Relaxed structures from a DFT study of interstitial N near the interface of SiO2 on Si3N4

They can include metastable forms and reference structures, such as a clean host or a free molecule. Learned potentials proposed many of the starting structures, and made any amorphous part.

A periodic cell (H11N82O75Si97, net moment 1 μB), relaxed in r2SCAN:
265
Lattice="11.3 0 0 0 11.3 0 0.0291 0.0511 25.4063" pbc="T T T"
O 6.256 10.14 0.091
Si 6.819 8.618 0.189
O 8.97 5.852 0.301
N 1.753 6.457 0.322
Si 3.168 9.725 0.286
O 10.459 10.564 0.322
N 10.675 7.843 0.392
Si 9.593 2.22 0.672
O 4.96 5.895 0.727
N 4.137 8.354 0.769
O 11.041 2.923 0.919
N 1.629 9.254 0.861
Si 1.111 1.993 1.039
Si 6.077 4.755 1.013
N 3.731 11.143 1.065
Si 5.469 10.907 1.242
N 8.263 3.066 1.262
Si 3.429 3.812 1.306
Si 9.961 6.577 1.348
N 6.23 1.027 1.59
O 2.51 2.52 1.658
N 5.04 3.483 1.679
N 9.226 0.844 1.832
N 6.561 7.944 1.763
Si 1.488 6.111 1.943
Si 10.582 11.104 1.882
N 11.165 5.492 1.973
Si 7.737 1.573 2.064
N 0.637 0.863 2.209
N 2.679 4.949 2.323
Si 4.979 8.408 2.33
N 7.059 5.237 2.353
Si 1.266 9.173 2.559
Si 5.481 2.144 2.698
Si 7.995 3.87 2.771
N 9.064 7.056 2.797
N 5.177 10.046 2.757
Si 7.307 6.875 2.854
H 10.234 9.028 2.934
N 10.946 9.748 2.857
Si 3.731 11.011 2.86
N 1.44 7.522 3.068
N 7.034 2.532 3.395
Si 10.93 4.603 3.428
H 3.322 7.246 3.436
N 2.363 10.157 3.491
N 4.276 1.253 3.617
N 4.281 7.496 3.619
N 0.833 3.419 3.721
N 9.45 3.825 3.71
Si 0.674 1.692 3.818
Si 2.336 4.234 3.834
H 9.679 1.784 4.097
Si 9.546 6.705 4.432
N 10.458 1.274 4.48
N 6.659 7.255 4.453
N 11.062 6.015 4.609
N 2.313 5.637 4.748
Si 1.254 6.899 4.728
N 1.933 1.129 4.883
N 3.384 3.513 4.974
Si 3.499 1.855 5.096
N 8.382 5.516 5.081
Si 5.098 7.159 5.08
Si 1.871 10.705 5.062
H 7.394 2.434 5.218
Si 9.007 4.002 5.442
N 8.996 7.875 5.532
N 0.323 10.387 5.688
Si 10.3 0.301 5.821
Si 7.642 6.81 5.788
N 8.053 2.695 5.961
Si 3.231 4.96 5.962
N 4.782 5.643 6.008
N 1.791 7.68 6.211
N 8.854 10.793 6.226
N 3.006 10.167 6.269
H 10.768 5.06 6.376
H 5.504 10.683 6.383
N 4.964 8.262 6.458
Si 8.985 9.111 6.624
N 4.157 1.551 6.681
N 10.143 4.312 6.654
Si 3.284 8.525 6.764
Si 4.258 11.148 6.98
N 10.824 0.825 7.34
N 6.927 6.596 7.315
N 2.247 5.157 7.403
Si 5.742 5.29 7.409
Si 0.557 10.708 7.363
Si 7.474 2.514 7.559
N 6.061 3.571 7.649
N 7.478 9.272 7.556
Si 7.952 10.938 7.732
Si 1.818 6.782 7.76
Si 6.214 8.17 7.769
N 10.158 8.654 7.791
N 6.795 0.915 7.93
Si 4.683 2.56 8.092
N 1.733 0.275 8.243
Si 10.264 3.802 8.249
N 11.241 9.347 8.176
N 0.586 3.159 8.304
N 3.147 7.715 8.304
Si 0.566 1.5 8.48
N 8.954 2.698 8.5
Si 1.961 4.055 8.677
N 4.268 10.869 8.707
N 4.874 5.572 8.841
N 3.286 3.099 8.906
N 0.723 6.937 9.093
Si 5.699 0.402 9.25
N 8.895 11.144 9.163
Si 4.274 7.045 9.444
N 5.589 8.177 9.436
Si 0.602 8.586 9.526
Si 2.698 11.015 9.528
Si 9.431 1.448 9.592
N 10.252 4.859 9.602
H 5.256 5.013 9.596
N 5.128 1.887 9.729
H 9.336 5.146 9.919
N 11.113 1.25 10.022
N 1.968 9.559 10.082
N 1.715 4.755 10.243
Si 0.28 5.705 10.274
N 6.494 10.658 10.301
Si 3.613 2.336 10.455
N 2.468 1.041 10.745
Si 8.089 11.158 10.674
Si 5.881 9.15 10.833
N 8.466 1.558 10.986
N 3.854 6.52 11.045
H 8.936 7.177 11.005
N 11.103 8.736 11.023
Si 0.696 0.896 11.436
Si 2.953 5.027 11.396
Si 1.331 9.281 11.649
N 3.735 3.507 11.748
Si 10.091 7.602 11.809
N 11.225 6.262 11.897
O 7.068 8.741 11.911
N 4.507 9.19 11.944
N 8.743 10.74 12.232
Si 3.829 7.643 12.361
N 1.018 10.752 12.391
Si 9.115 1.16 12.5
N 10.807 1.618 12.637
N 2.128 8.031 12.553
O 2.283 5.422 12.837
O 5.691 4.744 12.946
Si 1.205 6.621 13.006
Si 7.464 9.931 12.999
N 6.125 11.071 13.049
Si 4.598 3.556 13.284
Si 4.645 10.261 13.347
N 9.688 8.199 13.361
O 5.468 2.254 13.625
H 10.223 9.039 13.562
O 3.316 11.167 13.62
O 8.094 1.619 13.701
N 4.736 7.046 13.773
Si 6.096 5.967 13.926
O 7.542 6.756 13.895
Si 1.748 10.813 13.92
Si 6.555 1.143 13.983
Si 0.143 1.934 14.17
O 1.279 3.077 14.173
Si 8.473 7.957 14.539
O 3.67 3.762 14.65
O 0.853 6.889 14.576
O 0.909 0.608 14.723
N 7.607 9.443 14.652
O 1.543 9.47 14.767
N 4.888 9.542 14.918
O 10.313 2.309 15.24
O 6.28 5.164 15.335
Si 4.567 7.913 15.261
Si 2.304 3.297 15.429
O 6.432 0.526 15.496
Si 1.568 8.034 15.498
Si 6.327 10.184 15.645
O 3.092 7.625 15.839
O 9.143 7.779 15.996
O 2.472 1.884 16.267
O 5.68 7.398 16.351
O 1.551 4.358 16.455
Si 6.377 5.967 16.73
Si 10.268 2.043 16.829
O 10.528 5.783 16.817
O 0.851 8.225 16.923
O 8.765 1.589 17.133
O 0.097 0.989 17.28
Si 9.337 6.782 17.25
O 6.191 9.943 17.253
Si 1.703 0.911 17.381
Si 0.248 4.679 17.415
O 7.862 6.092 17.368
O 1.973 10.586 17.496
O 10.617 3.383 17.631
O 5.49 5.126 17.745
Si 1.223 9.268 18.121
O 4.693 2.784 18.361
Si 7.984 1.787 18.525
O 7.289 3.25 18.597
Si 5.844 10.766 18.611
O 4.387 0.158 18.747
O 6.844 0.701 18.685
O 2.269 1.577 18.749
Si 5.809 3.901 18.733
O 9.711 7.489 18.672
O 11.09 9.719 18.737
O 0.653 5.159 18.89
Si 3.839 1.639 19.13
O 2.089 8.42 19.225
Si 9.988 8.84 19.541
O 9.073 1.463 19.667
O 8.559 9.558 19.754
O 6.03 9.835 19.93
O 5.724 4.598 20.18
O 3.81 6.537 20.186
Si 0.75 4.978 20.493
Si 2.5 7.464 20.488
O 3.942 2.106 20.673
O 1.842 3.802 20.71
Si 7.373 9.829 20.841
O 1.312 6.44 20.965
O 10.605 8.731 21.049
Si 4.814 5.595 21.067
Si 8.97 0.975 21.206
O 10.652 4.534 21.248
Si 3.129 3.229 21.506
O 7.668 11.315 21.471
O 10.242 0.057 21.583
O 2.898 8.444 21.727
O 5.762 6.541 21.94
O 8.94 2.4 21.977
O 3.978 4.533 21.971
O 7.273 8.7 21.997
Si 10.832 9.953 22.121
O 1.111 10.257 22.341
Si 10.029 3.531 22.407
O 2.643 2.439 22.805
Si 6.785 7.391 22.842
O 11.261 2.645 22.948
Si 2.173 9.199 22.947
O 8.055 6.458 23.236
O 10.109 9.469 23.479
O 9.307 4.298 23.641
Si 1.371 2.908 23.654
O 1.398 4.594 23.718
O 1.249 8.142 23.769
O 3.621 6.527 23.966
O 3.187 9.839 24.046
N 6.063 7.775 24.346
Si 8.291 5.319 24.377
Si 2.487 5.486 24.549
H 9.506 1.773 24.71
O 1.454 1.849 24.884
O 6.877 4.714 24.951
Si 4.656 7.152 25.089
Si 9.918 9.253 25.063
O 3.293 4.217 25.164
O 8.395 8.867 25.309
Si 1.033 7.976 25.358

A periodic cell (H11N82O75Si97, charge +1, net moment 2 μB), relaxed in r2SCAN:
265
Lattice="11.3 0 0 0 11.3 0 0.0291 0.0511 25.4063" pbc="T T T"
O 6.326 10.106 0.113
N 1.802 6.425 0.242
Si 6.904 8.589 0.209
Si 3.242 9.701 0.267
O 10.53 10.564 0.301
O 8.991 5.902 0.367
N 10.747 7.842 0.4
Si 9.664 2.212 0.651
O 5.012 5.898 0.772
N 4.21 8.327 0.779
N 1.698 9.243 0.82
O 11.113 2.906 0.907
Si 1.18 1.967 1.017
Si 6.14 4.774 1.061
N 3.801 11.103 1.075
Si 3.514 3.768 1.234
N 8.333 3.056 1.253
Si 5.532 10.869 1.258
Si 10.039 6.596 1.379
N 6.286 0.999 1.59
O 2.595 2.479 1.623
N 5.114 3.472 1.69
N 9.292 0.835 1.825
N 6.672 7.929 1.803
Si 1.551 6.075 1.852
Si 10.649 11.084 1.857
Si 7.794 1.554 2.036
N 11.222 5.473 1.957
N 0.692 0.85 2.199
N 2.725 4.902 2.219
Si 5.064 8.367 2.328
N 7.133 5.248 2.424
Si 1.339 9.153 2.514
Si 5.535 2.114 2.7
Si 8.056 3.848 2.75
N 11.016 9.727 2.832
N 5.237 9.998 2.776
Si 7.442 6.895 2.919
N 9.193 7.064 2.915
N 1.533 7.489 2.947
H 10.303 9.007 2.894
Si 3.787 10.955 2.867
N 7.103 2.509 3.38
Si 11.006 4.607 3.421
H 3.756 6.756 3.423
N 2.401 10.129 3.495
N 4.344 1.187 3.615
N 0.893 3.402 3.701
N 9.493 3.866 3.719
Si 2.425 4.176 3.73
N 4.48 7.424 3.651
Si 0.714 1.673 3.799
H 9.69 1.592 3.903
N 10.473 1.288 4.457
N 2.505 5.598 4.614
N 11.237 5.988 4.614
Si 9.746 6.749 4.556
Si 1.457 6.872 4.565
N 6.914 7.28 4.587
N 3.536 3.459 4.819
N 1.962 1.117 4.871
Si 3.546 1.811 5.06
Si 5.298 7.159 5.135
Si 1.891 10.687 5.069
H 7.388 2.42 5.185
N 8.582 5.544 5.274
Si 9.047 3.915 5.415
N 0.334 10.386 5.684
Si 10.294 0.297 5.782
Si 3.439 4.887 5.806
N 4.966 5.614 5.949
N 9.317 7.801 5.869
N 8.024 2.685 5.95
Si 7.848 6.865 5.986
N 2.004 7.692 5.978
N 3.07 10.162 6.237
N 8.924 10.688 6.295
H 10.886 4.944 6.36
N 5.085 8.24 6.531
H 5.516 10.684 6.468
N 4.138 1.561 6.689
N 10.174 4.277 6.65
Si 3.377 8.537 6.727
Si 9.316 9.104 6.932
Si 4.244 11.162 7.004
N 2.45 5.049 7.209
N 10.761 0.865 7.297
Si 5.798 5.278 7.437
N 7.02 6.564 7.43
Si 1.919 6.676 7.384
Si 0.389 10.652 7.385
Si 7.431 2.483 7.555
N 6.037 3.552 7.666
N 7.703 9.162 7.767
Si 7.973 10.907 7.772
N 6.779 0.872 7.93
Si 6.321 8.146 7.871
N 10.79 9.302 7.991
Si 4.608 2.594 8.108
N 0.432 6.295 8.141
N 1.632 0.228 8.183
N 0.542 3.209 8.247
N 3.049 7.657 8.242
Si 10.212 3.834 8.313
Si 0.525 1.522 8.414
N 8.903 2.714 8.485
Si 1.915 4.168 8.593
N 4.187 10.862 8.726
N 4.871 5.589 8.825
N 3.195 3.137 8.914
N 8.877 11.186 9.207
Si 5.635 0.401 9.252
N 0.169 6.982 9.258
Si 4.214 7.048 9.412
N 5.535 8.195 9.447
Si 0.172 8.721 9.436
Si 2.58 10.99 9.487
Si 9.389 1.492 9.608
H 5.242 5.051 9.603
N 5.048 1.89 9.707
N 10.12 4.715 9.773
N 1.673 9.566 9.942
N 11.085 1.323 9.98
N 1.641 4.904 10.173
H 9.247 4.656 10.278
N 6.448 10.673 10.3
Si 3.526 2.34 10.439
Si 0.09 5.642 10.436
N 2.393 1.023 10.702
Si 8.031 11.204 10.696
Si 5.818 9.173 10.854
N 8.419 1.609 10.996
N 3.807 6.542 11.02
N 10.88 8.76 11.035
H 8.795 7.101 11.107
Si 0.636 0.904 11.409
Si 2.883 5.064 11.362
Si 1.168 9.253 11.566
N 3.638 3.525 11.72
Si 9.946 7.591 11.877
O 6.998 8.772 11.935
N 4.418 9.223 11.922
N 11.088 6.247 12.022
N 8.674 10.783 12.249
Si 3.739 7.671 12.335
N 0.958 10.737 12.332
Si 9.055 1.198 12.517
N 2.009 8.026 12.459
N 10.758 1.631 12.617
O 2.207 5.438 12.804
O 5.59 4.79 12.925
Si 1.133 6.632 13.03
Si 7.4 9.967 13.021
N 6.059 11.103 13.04
Si 4.512 3.587 13.264
Si 4.58 10.294 13.339
N 9.588 8.233 13.411
O 5.394 2.288 13.582
H 10.129 9.072 13.592
O 3.251 11.203 13.572
O 8.02 1.664 13.699
N 4.636 7.088 13.761
Si 5.999 6.001 13.925
O 7.441 6.805 13.921
Si 1.694 10.806 13.866
Si 6.478 1.184 13.974
Si 0.092 1.928 14.16
O 1.208 3.088 14.172
O 3.593 3.789 14.628
O 0.843 6.904 14.601
Si 8.376 7.996 14.587
O 0.858 0.593 14.68
O 1.539 9.461 14.717
N 7.533 9.495 14.675
N 4.821 9.583 14.913
O 10.247 2.267 15.223
O 6.187 5.18 15.323
Si 4.511 7.952 15.263
Si 2.24 3.312 15.423
O 6.343 0.577 15.489
Si 1.54 8.061 15.515
Si 6.252 10.235 15.658
O 3.058 7.657 15.885
O 9.067 7.823 16.031
O 2.428 1.892 16.239
O 5.648 7.428 16.324
O 1.492 4.368 16.453
Si 6.326 5.987 16.719
Si 10.223 2.034 16.821
O 10.487 5.82 16.824
O 0.8 8.272 16.918
O 8.738 1.549 17.156
O 0.077 1.012 17.277
Si 9.286 6.805 17.265
O 6.144 9.98 17.261
Si 1.682 0.93 17.375
Si 0.187 4.691 17.411
O 7.815 6.098 17.353
O 1.957 10.607 17.489
O 10.54 3.402 17.589
O 5.45 5.154 17.749
Si 1.209 9.293 18.124
O 4.686 2.792 18.321
Si 7.963 1.798 18.544
O 7.274 3.266 18.567
Si 5.823 10.782 18.641
O 6.82 0.718 18.731
O 2.26 1.606 18.733
Si 5.792 3.913 18.712
O 9.671 7.511 18.686
O 11.081 9.743 18.748
O 4.362 0.164 18.761
O 0.593 5.141 18.897
Si 3.833 1.659 19.107
O 2.09 8.426 19.202
Si 9.978 8.861 19.548
O 9.046 1.507 19.702
O 8.559 9.592 19.772
O 6.027 9.846 19.954
O 5.717 4.592 20.171
O 3.84 6.559 20.189
Si 0.748 4.985 20.496
Si 2.516 7.476 20.466
O 3.964 2.14 20.642
O 1.847 3.814 20.704
O 1.331 6.448 20.943
Si 7.375 9.847 20.862
O 10.62 8.75 21.047
Si 4.834 5.604 21.067
Si 8.967 0.997 21.234
O 10.668 4.547 21.294
Si 3.144 3.243 21.484
O 7.671 11.327 21.507
O 10.248 0.077 21.596
O 2.919 8.466 21.697
O 8.95 2.416 22.028
O 3.979 4.551 21.972
O 5.812 6.519 21.95
O 7.297 8.7 22.009
Si 10.858 9.974 22.112
O 1.139 10.283 22.343
Si 10.053 3.538 22.446
O 2.67 2.411 22.765
Si 6.838 7.376 22.844
Si 2.21 9.219 22.923
O 11.281 2.63 22.965
O 8.116 6.452 23.252
O 10.15 9.463 23.472
Si 1.411 2.874 23.629
O 9.374 4.303 23.716
O 1.462 4.557 23.701
O 1.287 8.15 23.735
O 3.712 6.513 23.954
O 3.253 9.816 24.028
Si 8.351 5.341 24.42
N 6.143 7.745 24.372
Si 2.573 5.451 24.492
H 9.562 1.75 24.699
O 1.514 1.817 24.864
O 6.941 4.738 25.007
O 3.408 4.187 25.096
Si 4.727 7.13 25.092
Si 9.987 9.247 25.052
Si 1.098 7.963 25.318
O 8.474 8.862 25.336

A periodic cell (H11N82O75Si97, charge -1), relaxed in r2SCAN:
265
Lattice="11.3 0 0 0 11.3 0 0.0291 0.0511 25.4063" pbc="T T T"
O 6.248 10.142 0.083
Si 6.802 8.617 0.192
O 8.978 5.841 0.285
N 1.744 6.464 0.339
Si 3.157 9.729 0.294
O 10.443 10.563 0.326
N 10.662 7.841 0.395
Si 9.587 2.22 0.675
O 4.953 5.886 0.71
N 4.124 8.357 0.77
O 11.035 2.928 0.91
N 1.617 9.262 0.868
Si 1.1 1.997 1.047
Si 6.071 4.744 0.996
N 3.728 11.15 1.057
Si 5.464 10.911 1.237
N 8.258 3.068 1.259
Si 3.415 3.817 1.317
Si 9.948 6.571 1.355
N 6.228 1.032 1.576
O 2.5 2.522 1.662
N 5.031 3.479 1.663
N 9.217 0.846 1.827
N 6.535 7.938 1.756
Si 10.571 11.108 1.89
N 11.159 5.495 1.984
Si 1.48 6.119 1.966
Si 7.731 1.578 2.062
N 0.624 0.866 2.209
N 2.672 4.952 2.336
N 7.053 5.225 2.323
Si 4.962 8.413 2.343
Si 1.256 9.185 2.573
Si 5.478 2.148 2.69
N 5.176 10.055 2.748
Si 7.993 3.873 2.775
Si 7.279 6.857 2.842
N 9.035 7.044 2.78
N 10.936 9.753 2.859
Si 3.729 11.024 2.858
H 10.223 9.043 2.982
N 1.422 7.534 3.081
N 7.026 2.534 3.389
Si 10.914 4.618 3.451
H 3.237 7.389 3.462
N 2.365 10.172 3.483
N 4.281 1.265 3.611
N 4.224 7.531 3.626
N 0.814 3.421 3.722
N 9.444 3.816 3.714
Si 0.662 1.693 3.833
Si 2.314 4.236 3.847
H 9.678 1.803 4.156
Si 9.501 6.724 4.434
N 6.581 7.188 4.41
N 10.453 1.255 4.493
N 11.023 6.039 4.613
N 2.259 5.634 4.758
Si 1.218 6.917 4.758
N 1.95 1.147 4.866
N 3.369 3.527 4.986
Si 3.505 1.871 5.096
N 8.34 5.503 5.053
Si 5.047 7.158 5.081
Si 1.897 10.725 5.068
H 7.408 2.408 5.222
N 8.854 7.899 5.446
Si 8.988 4.013 5.452
N 0.369 10.416 5.681
Si 10.319 0.264 5.836
Si 7.581 6.801 5.751
N 8.065 2.679 5.961
Si 3.186 4.978 5.979
N 4.739 5.649 6.021
N 1.836 7.687 6.202
N 3.05 10.18 6.244
N 8.905 10.722 6.256
H 5.545 10.691 6.383
H 10.617 5.207 6.462
N 4.979 8.268 6.459
N 4.178 1.553 6.67
N 10.086 4.373 6.687
Si 9.102 9.006 6.67
Si 3.298 8.537 6.768
Si 4.29 11.148 6.968
N 6.909 6.575 7.298
N 10.834 0.81 7.35
N 2.217 5.185 7.424
Si 5.726 5.282 7.404
N 10.46 8.411 7.387
Si 0.58 10.668 7.379
Si 7.487 2.492 7.562
N 6.069 3.562 7.641
N 7.524 9.226 7.61
Si 7.994 10.879 7.728
Si 1.788 6.824 7.772
Si 6.238 8.162 7.771
N 6.832 0.885 7.934
Si 4.687 2.56 8.082
N 0.021 9.292 8.123
N 1.759 0.286 8.233
N 0.582 3.159 8.294
Si 10.262 3.805 8.259
N 3.154 7.725 8.308
Si 0.58 1.494 8.462
N 8.967 2.683 8.502
Si 1.952 4.06 8.679
N 4.288 10.863 8.698
N 4.868 5.561 8.845
N 3.287 3.103 8.896
Si 5.721 0.394 9.238
N 0.762 6.95 9.164
N 8.921 11.114 9.174
Si 4.271 7.043 9.436
N 5.596 8.162 9.444
Si 0.585 8.616 9.513
Si 2.711 11.014 9.517
Si 9.457 1.421 9.576
N 10.261 4.864 9.612
H 5.262 5.009 9.599
N 5.135 1.881 9.713
H 9.349 5.228 9.86
N 11.137 1.251 10.019
N 1.969 9.577 10.094
N 1.709 4.728 10.263
Si 0.292 5.708 10.285
N 6.5 10.659 10.317
Si 3.623 2.335 10.441
Si 8.104 11.147 10.669
N 2.489 1.04 10.75
Si 5.888 9.144 10.826
N 8.486 1.546 10.975
N 3.853 6.517 11.047
H 8.946 7.179 11.019
N 11.104 8.748 11.038
Si 0.719 0.894 11.425
Si 2.955 5.023 11.395
Si 1.335 9.284 11.648
N 3.749 3.506 11.744
Si 10.105 7.607 11.814
N 11.229 6.261 11.916
O 7.069 8.735 11.921
N 4.515 9.187 11.949
N 8.749 10.736 12.239
Si 3.83 7.642 12.356
N 1.027 10.756 12.401
Si 9.126 1.156 12.49
N 10.816 1.614 12.637
N 2.134 8.037 12.567
O 2.293 5.422 12.844
O 5.704 4.743 12.949
Si 1.214 6.622 13.009
Si 7.467 9.931 12.996
N 6.129 11.07 13.058
Si 4.607 3.555 13.274
Si 4.649 10.259 13.343
N 9.698 8.199 13.373
O 5.478 2.257 13.631
H 10.217 9.053 13.557
O 3.325 11.169 13.634
O 8.104 1.62 13.695
N 4.742 7.044 13.777
Si 6.101 5.968 13.927
O 7.548 6.754 13.91
Si 1.755 10.814 13.922
Si 6.566 1.144 13.979
Si 0.15 1.93 14.164
O 1.284 3.076 14.174
Si 8.48 7.962 14.541
O 3.679 3.759 14.648
O 0.867 6.886 14.586
O 0.92 0.611 14.734
N 7.613 9.446 14.655
O 1.55 9.478 14.783
N 4.893 9.543 14.921
O 10.322 2.311 15.239
O 6.282 5.162 15.338
Si 4.574 7.913 15.261
Si 2.312 3.299 15.421
O 6.443 0.531 15.498
Si 1.578 8.036 15.499
Si 6.332 10.188 15.637
O 3.102 7.63 15.85
O 9.14 7.786 16.007
O 2.478 1.89 16.273
O 5.684 7.398 16.357
O 1.557 4.36 16.452
Si 6.38 5.967 16.73
Si 10.274 2.047 16.825
O 10.53 5.785 16.817
O 0.859 8.223 16.928
O 8.769 1.597 17.132
O 6.195 9.947 17.249
O 0.098 0.992 17.286
Si 9.338 6.782 17.251
Si 1.706 0.914 17.379
Si 0.255 4.681 17.407
O 7.866 6.086 17.373
O 1.973 10.589 17.503
O 10.623 3.387 17.629
O 5.496 5.126 17.749
Si 1.224 9.267 18.122
O 4.696 2.786 18.37
Si 7.989 1.787 18.523
O 7.294 3.25 18.606
Si 5.847 10.768 18.605
O 4.39 0.162 18.747
O 6.847 0.704 18.683
Si 5.813 3.903 18.737
O 9.713 7.483 18.678
O 11.09 9.715 18.74
O 2.27 1.578 18.751
O 0.661 5.161 18.884
Si 3.84 1.641 19.133
O 2.089 8.424 19.232
Si 9.988 8.835 19.545
O 9.079 1.455 19.662
O 8.558 9.553 19.753
O 6.03 9.837 19.924
O 5.726 4.602 20.183
O 3.804 6.536 20.186
Si 0.751 4.976 20.487
Si 2.495 7.465 20.493
O 3.938 2.105 20.679
O 1.845 3.803 20.705
Si 7.37 9.828 20.839
O 1.306 6.44 20.963
Si 4.811 5.598 21.069
O 10.599 8.724 21.054
Si 8.973 0.97 21.202
O 10.65 4.528 21.233
Si 3.126 3.23 21.51
O 7.666 11.315 21.465
O 10.24 0.048 21.582
O 2.891 8.439 21.736
O 5.756 6.548 21.936
O 8.943 2.396 21.967
O 3.979 4.532 21.971
O 7.266 8.702 21.995
Si 10.825 9.945 22.13
O 1.104 10.249 22.343
Si 10.03 3.53 22.4
O 2.637 2.448 22.811
Si 6.776 7.395 22.847
O 11.264 2.649 22.941
Si 2.164 9.193 22.959
O 8.047 6.462 23.231
O 10.097 9.466 23.484
O 9.299 4.302 23.618
Si 1.367 2.917 23.666
O 1.387 4.604 23.718
O 1.238 8.14 23.78
O 3.603 6.53 23.969
O 3.177 9.841 24.049
N 6.047 7.779 24.342
Si 8.287 5.317 24.371
Si 2.469 5.494 24.566
H 9.5 1.778 24.71
O 1.447 1.854 24.887
O 6.871 4.708 24.93
Si 4.641 7.155 25.093
Si 9.904 9.25 25.074
O 3.268 4.219 25.172
O 8.379 8.857 25.301
Si 1.021 7.981 25.374
